First-principles data

crystal, space group, system, observed, functional, remark, result
rhombohedral LaFBrI, #160, -, -, HSE06+D3, without LO-TO splitting, highest zone-center phonon frequency 280 cm-1
tetragonal HfTaCu, #129, -, -, AM05, -, calculated band gap 0.0 eV
triclinic manganese fluorotitanate, #2, -, "MnTiF6 (VF3 type, R-3c): density = 3.09 g/cm³ (powder, X-ray density)", PBEsol, -, density 3.095 g/cm³; mean distance to the nearest neighbour 1.900 Å; lattice constant a 5.425 Å; lattice constant b 5.426 Å; lattice constant c 5.531 Å; mean distance from the Ti site to its 6 nearest neighbours 1.876 Å
BaPdO3, P63/mmc, -, -, PBEsol+U, doubtful: the cell is unstable against strain in DFT, elastic constant C11 144.8 GPa; elastic constant C12 56.59 GPa; elastic constant C13 36.93 GPa; elastic constant C33 210.8 GPa; elastic constant C44 -17.20 GPa
Ca4As2BrI, R-3m, +4.5% shear strain between [11-20] and [1-100], -, HSE06, -, calculated smallest direct gap 2.299 eV
orthorhombic Cs2CdS2, #72, -, -, r2SCAN+D3(BJ)-ATM, -, mean electron effective mass 0.31 m_e
tetragonal Cu3AgCl4, #121, +0.8% biaxial strain in the (001) plane, -, HSEsol, without LO-TO splitting, highest zone-center phonon frequency 244 cm-1
rhombohedral HgCd4SeTe4, #160, +0.75% biaxial strain in the (0001) plane, -, SevenNet-l3i5 (machine-learned potential), without LO-TO splitting, highest zone-center phonon frequency 164 cm-1
rhombohedral Li4PbSb2, #166, -, -, DD-r2SCANH, -, calculated smallest direct gap 1.657 eV
tetragonal LiCd2GaS4, #121, -3% biaxial strain in the (001) plane, -, HSE06, -, lowest optical phonon at the zone centre (negative if imaginary) 69.39 cm⁻¹
tetragonal Mg5CdZn2O8, #123, at 10 GPa, -, HSE06, -, change in volume -5.229 %
Cs5AgCl4, I4/mmm, -0.8% uniaxial strain along [001], -, PBEsol, -, "energy relative to the unstrained cell 0.248 meV/atom; uniaxial stress, positive in tension -0.238 GPa"
orthorhombic Ba2Pd2SiGe5, #38, +3.6% shear strain between [010] and [100], -, PBEsol, -, calculated band gap 0.0 eV
monoclinic K2H2Se, #15, -, -, PBEsol+SOC, -, bulk modulus 18 GPa
tetragonal Cu2CoBr4, #121, -, -, HSE06, -, calculated band gap 2.8 eV
trigonal CdHgMg4S6, #156, -, -, PET-OMat-S (machine-learned potential), -, bulk modulus 53 GPa